Computed values

Si(100)-(2×1), with one H on each dimer atom, band of the antisymmetric C-H stretch of CH3 bonded to C (6 modes per cell) at the reacting site after the step Si-H* + Hf(NEtMe)4 → Si-Hf(NEtMe)3* + HNEtMe, 1.2 nm² cell
functional: r2SCAN+rVV10
remark: the product may have lower forms
lowest harmonic normal-mode frequency within the band: 3081 cm^-1
maximum harmonic wavenumber among the band's modes: 3094 cm^-1

β-Si<sub>3</sub>N<sub>4</sub>(0001) with surface densities of 6.0 nm⁻² for NH<sub>2</sub> and 6.0 nm⁻² for NH, band of the symmetric N-H stretch of NH2 bonded to Si (2 modes per cell) at the reacting site after the step N-H* + Hf(NEtMe)4 → N-Hf(NEtMe)3* + HNEtMe, slab model with a cell area of 1.5 nm²
functional: r2SCAN+rVV10
remark: such values missed their lab check in r2SCAN+rVV10; the product may have lower forms
lowest harmonic normal-mode frequency within the band: 3481 cm^-1
maximum harmonic wavenumber among the band's modes: 3503 cm^-1

α-cristobalite SiO2(101) with 4.9 single silanols per nm², band of the Si-O stretch of OH bonded to Si (mixed with the bend of OH bonded to Si; motion of the slab's own bonds; 4 modes per cell) at the reacting site before the step O-H* + GaMe3 → O-GaMe2* + CH4, 1.6 nm² cell
functional: r2SCAN+rVV10
remark: such values missed their lab check in r2SCAN+rVV10
lowest harmonic normal-mode frequency within the band: 891 cm^-1
maximum harmonic wavenumber among the band's modes: 952 cm^-1

hydroxylated (0001) surface of α-Al<sub>2</sub>O<sub>3</sub> at a bridging OH coverage of 15.3 nm⁻², band of the bend of OH bonded to two Al (the 2nd highest in wavenumber of 3 such; 2 modes per cell) at the reacting site before the step O-H* + SiMe3(NMe2) → O-SiMe3* + HNMe2, slab model with a cell area of 1.4 nm²
functional: r2SCAN+rVV10
remark: such values missed their lab check in r2SCAN+rVV10; less sure, as it couples to atoms that were held
lowest harmonic normal-mode frequency within the band: 806 cm^-1
maximum harmonic wavenumber among the band's modes: 817 cm^-1